Computed values

[ωB97X-D3(BJ)] gaseous NiCl2(tmeda)⁺, quartet, cation of: dichloro(tetramethylethylenediamine)nickel (remark: a ground state's spin is unsure): zero-point energy = 6.348 eV